Compound & Symmetry & Case & Functional & Remark & Theoretical electronic band gap [eV] \\
\hline
N1 Ta3 & P6$_3$22 & - & DFT-r2SCAN & - & 0.0 \\
ZnGa2SnN4 & Pna21 & - & DFT-HSE06 & - & 2.1 \\
Ca8 La2 O9 Sm1 & Cmmm & - & r2SCAN0 & 4f levels left out & 0.0 \\
S6 Sc2 Sr1 Ti1 & Cm & non-spin-polarized & DFT-r2SCAN & - & 0.3 \\
ordered CdSe$_{0.2}$S$_{0.8}$ & R3m & - & r2SCAN+rVV10 & - & 1.2 \\
Bi1 Ir1 O5 Y1 & P4/nmm & - & r2SCAN+rVV10 & - & 0.0 \\
C1 O7 Ta2 & P-1 & - & r2SCAN+rVV10 & - & 1.6 \\
Mo1 Se1 & Pmm2 & - & r2SCAN+rVV10 & - & 0.0 \\
Ir1 Re1 Ti2 & Cmcm & - & DFT-r2SCAN & - & 0.0 \\
Ra6Bi2O11 & I-4 & - & DFT-HSE06 & - & 2.0 \\
Ir$_2$S$_3$ (iridium(III) sulfide) & R-3c & - & r2SCAN+rVV10 & - & 1.4 \\
NaTlBr2F2 & R-3m & - & GW (G0W0@HSE06) & - & 3.5 \\